DFT results

crystal; space group; system; method; remark; substitution energy E_sub [eV]
orthorhombic Ga6AsSb5; #25; zinc substituting for gallium (site 1 of 4), 1/12 substitution; PET-OMat-S (machine-learned potential); -; 0.28
half-Heusler ZrCoSb; -; sulfur substituting for antimony, 1/8 substitution; MACE-MPA-0 (machine-learned potential); -; 0.67
trigonal GaAlBAs3; #156; indium substituting for gallium, 1/9 substitution; r²SCAN+D4; -; 0.73
SnGeSi2O8; Cmmm; Bi substituting for Ge, 1 in 4; GGA-PBEsol; doubtful; 4.66
GeSc2Te4; -; lead substituting for scandium in a sheet, 1/8 substitution; GGA-PBEsol; -; 2.73
HfTaPtSe6; -; S substituting for Se (next to 1 Hf and 2 Ta) in a sheet, 1 in 18; PET-MAD-S 1.6 (machine-learned potential); -; -0.40
cubic potassium magnesium hydride (KMgH3); #221; rubidium substituting for potassium, 1/8 substitution; GGA-PBEsol; doubtful; 0.13
zeta′-Au5Sn; -; arsenic substituting for tin, 1/4 substitution; PBE+D3(BJ); doubtful: it includes the strain energy of another functional's geometry; 0.68
CdZn5O6; P3m1; Ag substituting for Zn (site 2 of 5), 1 in 20; optB88-vdW; doubtful: it includes the strain energy of another functional's geometry; 3.79
orthorhombic lead titanate (PbTiO3); #25; phosphorus substituting for oxygen (site 1 of 3), +0.75% biaxial strain in the (100) plane, 1/18 doping; GGA-PBEsol; -; 6.34
trigonal TiCoSi; #157; arsenic substituting for silicon (next to 3 Co and 6 Ti), 1/9 substitution; SevenNet-l3i5 (machine-learned potential); -; 0.04
orthorhombic CoNi3Si2; #26; germanium substituting for silicon (next to 4 Co and 6 Ni), 1/8 substitution; r²SCAN; -; 0.92